compound, symmetry, system, method, result, experiment
NbW2MoS8, No. 25, +3% biaxial strain in the (010) plane, DFT (PBE), electronic density of states near the Fermi level (within about 0.4 eV) 0.224 states/eV per atom, -
Th2P2SeS, P21/m, at 1 GPa, DFT (PBEsol), electronic density of states near the Fermi level (within about 0.4 eV) 0.298 states/eV per atom, -
Ti2NbN3, No. 47, +0.75% shear strain between [001] and [010], DFT (PBEsol), electronic density of states near the Fermi level (within about 0.4 eV) 0.424 states/eV per atom; E_strain 0.251 meV/atom; shear stress 1.087 GPa, -
Ti2NbVO8, No. 47, -1% biaxial strain in the (100) plane, DFT (PBE), electronic density of states near the Fermi level (within about 0.4 eV) 0.412 states/eV per atom; spin polarization near E_F 65.48 %; maximum atom-resolved spin moment 1.284 μ_B, -
ordered PdSe1.5S0.5, No. 4, +1.5% biaxial strain in the (001) plane, DFT-LDA, electronic density of states near the Fermi level (within about 0.4 eV) 0.361 states/eV per atom, -
ZrTa2C3, No. 12, Immm order, DFT-LDA, electronic density of states near the Fermi level (within about 0.4 eV) 0.281 states/eV per atom, -
FeMo2, No. 164, P-3m1 order with 50% unlike pairs, DFT (PBEsol), electronic density of states near the Fermi level (within about 0.4 eV) 0.790 states/eV per atom; spin polarization near E_F 13.27 %; maximum atom-resolved spin moment 2.306 μ_B; ΔE relative to the P-3m1 ordered structure (67% unlike pairs) -11.36 meV/atom, -
Mn, No. 69, at 5 GPa, DFT (PBEsol), electronic density of states near the Fermi level (within about 0.4 eV) 1.700 states/eV per atom; maximum atom-resolved spin moment 1.321 μ_B, "Mn (α (A12), I-43m) at ambient pressure: ordered moment = 0.5 μB (for Mn, 24g2 site)"